Q: What does r2SCAN meta-GGA give for tetragonal Sc₂PtCu₂AuAl₂ (P4̄m2)?
A: The E_f is -0.7 eV per atom.

Task: estimate the r2SCAN meta-GGA result for tetragonal MoPt₆Ag (P4/mmm).
Answer: Drude plasma energy ħΩ_p 3.60 eV, r.m.s. Fermi speed 3.15 ×10⁵ m/s, interconnect figure of merit ρλ 13.5 ×10⁻¹⁶ Ω m², ħω_p,min 2.66 eV, largest intraband plasma frequency 3.98 eV and resistivity–mean free path product along the best axis 11.0 ×10⁻¹⁶ Ω m²

Q: What does r2SCAN shifted to the HSE06 gap give for LiScS2 (R-3m)?
A: The n⊥c (λ = 589 nm) is 2.64 and the RI at 589 nm (along c) is 2.45.

Q: What does HSE06 hybrid DFT give for triclinic C₁₄H₉Cl₃N₂OS (P1̄)?
A: The theoretical band-gap energy is 4.1 eV.

Task: estimate the r2SCAN+rVV10 result for Pb6PoS5 (C2/m).
Answer: E_f -0.6 eV per atom

Q: What does r2SCAN+U give for CoV3(PO4)4 (P1)?
A: The me* at 3° from a is 3.5 mₑ and the effective mass of electrons (3° from the normal to the a–c plane) is 3.9 mₑ.

Task: estimate the r2SCAN meta-GGA result for CoCr2Se4 (Fd-3m).
Answer: magnetic moment at the Co site -2.35 Bohr magnetons, magnetic moment at the Cr site 2.83 Bohr magnetons and magnetic moment at the Se site -0.12 Bohr magnetons

Task: estimate the r2SCAN meta-GGA result for tetragonal Ti₄Pd₅Zn (P4/mmm).
Answer: real part ε1 of the complex permittivity for 633 nm light -5.2 and imaginary part of the dielectric constant at a wavelength of 633 nm 16

Task: estimate the r2SCAN meta-GGA result for orthorhombic La₂PtSn (Amm2).
Answer: occupation n_5s per Sn atom 1.3, occupied Sn 5s band centre relative to EF -7.17 eV, occupation n_5p per Sn atom 2.9 and occupied Sn 5p band centre relative to EF -1.73 eV

Task: estimate the r2SCAN+U result for monoclinic KPb₂CeBr₈ (P2/m).
Answer: E_f -1.6 eV per atom

Q: What does r2SCAN+rVV10 give for monoclinic KTl₂NpCl₈ (P2/m)?
A: The mean Bader charge on potassium atoms is 0.87 e, the mean Bader charge on thallium atoms is 0.89 e, the mean Bader charge on neptunium atoms is 2.33 e and the mean Bader charge on chlorine atoms is -0.62 e.

Task: estimate the r2SCAN meta-GGA result for TaMo (Cmmm).
Answer: V/N 17 Å³ per atom

Q: What does r2SCAN+rVV10 give for Na4La3BiS8 (R-3m)?
A: The me* (DOS) is 1.1 mₑ, the effective density of states in the conduction band at 300 K is 2.9e+19 cm^-3, the E_CB2 − E_CB1 is 0.00 eV, the effective mass of holes is 1.0 mₑ, the effective hole mass for density of states calculations is 3.1 mₑ and the Nv at 300 K is 1.4e+20 cm^-3.

Q: What does r2SCAN meta-GGA give for Ca2Zn4Ga3Sn (P-4m2)?
A: The worst-axis ρ0λ is 18.6 ×10⁻¹⁶ Ω m².

Task: estimate the r2SCAN shifted to the HSE06 gap + SOC result for SrAgBiTe3 (P21/m).
Answer: n∞ 3.68, optical permittivity ε_opt 13.5, refractive index at 589 nm 4.28, zero-frequency electronic birefringence Δn(0) 0.254, refractive-index anisotropy at 589 nm 0.783 and photon energy hν at the 1 per micron onset of direct absorption 0.94 eV

Task: estimate the r2SCAN meta-GGA result for monoclinic Zr₂CoSi₂ (C2/m).
Answer: d ln μ/d ln V of the magnetic moment μ 2.42 and K 160 GPa

Q: What does r2SCAN meta-GGA give for monoclinic HfZrTiNi₄As₄ (Pm)?
A: The worst-axis ρ0λ is 122 ×10⁻¹⁶ Ω m².

Task: estimate the r2SCAN meta-GGA result for orthorhombic Y₂HfCo (Pnma).
Answer: mean Bader charge on yttrium atoms 1.26 e, mean Bader charge on hafnium atoms -0.09 e and mean Bader charge on cobalt atoms -2.42 e

Task: estimate the r2SCAN meta-GGA result for monoclinic NaH₅P₂O₆ (Cc).
Answer: hull distance 7 meV/atom, E_coh 4.17 eV per atom and theoretical density 2.16 g/cm³

Q: What does r2SCAN+rVV10 give for monoclinic Cs₂TlAsCl₆ (P2₁/c)?
A: The mean atoms-in-molecules (AIM) basin volume for Cs is 40.7 Å3, the mean atoms-in-molecules (AIM) basin volume for Tl is 27.8 Å3, the mean atoms-in-molecules (AIM) basin volume for As is 13.8 Å3 and the mean atoms-in-molecules (AIM) basin volume for Cl is 33.0 Å3.

Task: estimate the r2SCAN meta-GGA result for Ti2V2Zn (I4/mmm) (remark: With all its spins parallel, the crystal lies 18 meV per spin above this order in r2SCAN, which is far less than in the model. So its spins don't follow the model, and none of these values can be relied on).
Answer: Curie–Weiss θ -575 K

Task: estimate the r2SCAN meta-GGA result for tetragonal Cu₂Au (I4/mmm).
Answer: mean atoms-in-molecules (AIM) basin volume for Cu 11.2 Å3 and mean atoms-in-molecules (AIM) basin volume for Au 18.1 Å3

Q: What does r2SCAN meta-GGA give for tetragonal Cu₄AgZn₅ (P4/mmm)?
A: The bandwidth of hyperbolic dispersion is 0.00 eV and the average interband contribution to Im(ε) in the 800–2500 nm range is 10.

Task: estimate the r2SCAN+rVV10 shifted to the HSE06 gap result for C7H10N2 (P21/c).
Answer: n∞ 1.76, optical permittivity ε_opt 3.11, refractive index at 589 nm 1.81, zero-frequency electronic birefringence Δn(0) 0.193, refractive-index anisotropy at 589 nm 0.224 and reciprocal dispersive power 20

Q: What does r2SCAN meta-GGA give for hexagonal La₃FeGaS₇ (P6₃)?
A: The dE_g/dP is -8.2 meV/GPa, the theoretical change in band gap per unit volumetric strain is 0.48 eV, the theoretical logarithmic volume derivative of the minimum direct bandgap is 0.29 eV, the d ln μ/d ln V of the magnetic moment μ is 0.19 and the K is 58.1 GPa.

Task: estimate the r2SCAN meta-GGA result for tetragonal Mg₅IrAg₄ (P4/mmm).
Answer: interband part of Im ε(ω) at a photon energy of 3 eV 6.7 and interband part of Im ε(ω) at a photon energy of 5 eV 3.3

Task: estimate the r2SCAN meta-GGA result for monoclinic Na₂RuNbO₆ (P2₁/c).
Answer: EFG Vzz (Na) 0.64 ×10²¹ V/m², asymmetry parameter of the electric field gradient at Na 0.76, modulus of the sodium nuclear quadrupole coupling e²Qq/h 1.62 MHz, highest pure quadrupole resonance frequency of sodium 0.884 MHz, EFG Vzz (Ru) 0.39 ×10²¹ V/m² and asymmetry parameter of the electric field gradient at Ru 0.64

Q: What does r2SCAN meta-GGA give for monoclinic Tl₃Mn₂PaS₆ (C2/m)?
A: The occupation n_6s per Tl atom is 1.8, the mean energy of the filled thallium 6s states measured from the valence band edge is -4.60 eV, the occupation n_6p per Tl atom is 1.0, the occupation n_3d per Mn atom is 5.3, the mean energy of the filled manganese 3d states measured from the valence band edge is -2.66 eV and the occupation n_6d per Pa atom is 2.7.

Q: What does r2SCAN meta-GGA give for monoclinic IrSnAs (P2₁/c)?
A: The worst-axis ρ0λ is 36.8 ×10⁻¹⁶ Ω m².

Q: What does r2SCAN meta-GGA give for trigonal Ca₃Pd₂Zn₂P₄ (P3̄m1)?
A: The EFG Vzz (Zn) is 0.87 ×10²¹ V/m², the asymmetry parameter of the electric field gradient at Zn is 0.00, the modulus of the zinc nuclear quadrupole coupling e²Qq/h is 2.58 MHz and the highest pure quadrupole resonance frequency of zinc is 0.773 MHz.

Q: What does r2SCAN meta-GGA give for monoclinic Ca₃PdSn₃ (C2/m) (remark: metallic, and in good metals electrons carry most of the heat)?
A: The bulk-to-shear modulus ratio is 1.78, the longitudinal sound velocity vL is 4.22 km s⁻¹, the transverse elastic wave velocity vt is 2.39 km s⁻¹, the average sound velocity is 2.66 km s⁻¹, the Debye temp. is 264 K and the minimum lattice thermal conductivity κ_min is 0.56 W/(m K).

Q: What does r2SCAN meta-GGA give for orthorhombic Ba₃(BH₄)₃(BO₃) (Cmc2₁)?
A: The mean atoms-in-molecules (AIM) basin volume for Ba is 25.9 Å3, the mean atoms-in-molecules (AIM) basin volume for H is 11.0 Å3, the mean atoms-in-molecules (AIM) basin volume for B is 3.4 Å3 and the mean atoms-in-molecules (AIM) basin volume for O is 17.6 Å3.